DFT results

Formula & Symmetry & System & Theory & Remark & Result \\
\hline
Al$_{10}$Ga$_2$Gd$_3$ & Imm2, #44 & - & PBE+U & - & maximum site-projected spin moment 6.950 Bohr magnetons \\
MnTiSr$_2$O$_6$ & P4/mmm, #123 & (001) biaxial strain, ε$_∥$ = +1.6%, ε$_⊥$ = 0 & PBEsol & not the ground state & maximum site-projected spin moment 2.608 Bohr magnetons; strain energy per atom 7.226 meV atom⁻¹; average in-plane stress (σ$_{xx}$ + σ$_{yy}$)/2 (tensile > 0) 6.396 GPa \\
VCoMgO$_4$ & Pnma, #62 & - & r2SCAN & - & maximum site-projected spin moment 2.590 Bohr magnetons \\
TmSb & F-43m & - & LDA & - & maximum site-projected spin moment 1.550 Bohr magnetons \\
SrRuO2S & P4/mmm & - & PBE & doubtful & maximum site-projected spin moment 0.358 Bohr magnetons \\
CdMnTe2 & Cm & - & WC & - & maximum site-projected spin moment 4.125 Bohr magnetons \\
TiCsBr$_3$ & P6$_3$/mmc, #194 & - & PW91 & doubtful: the k-mesh, or the interpolation on it, may be too coarse & maximum site-projected spin moment 1.245 Bohr magnetons \\
Mn$_2$SeTe & P2/m, #10 & - & PBEsol & - & maximum site-projected spin moment 4.243 Bohr magnetons \\
trirutile Ta$_2$CoO$_6$ & - & +1.5% uniaxial deformation along [100], cell otherwise fixed & PBEsol & - & maximum site-projected spin moment 2.557 Bohr magnetons; strain energy per atom 1.751 meV atom⁻¹; uniaxial stress (tension positive) 3.762 GPa \\
La2CoSnO6 & Fm-3m & - & HSE06 & - & maximum site-projected spin moment 2.606 Bohr magnetons \\
BiFeLa$_2$O$_6$ & R$\bar{3}$, #148 & - & LDA+U & not the ground state & maximum site-projected spin moment 4.292 Bohr magnetons \\
CuCoTi$_2$ & P4/mmm, #123 & - & BLYP & doubtful & maximum site-projected spin moment 0.301 Bohr magnetons \\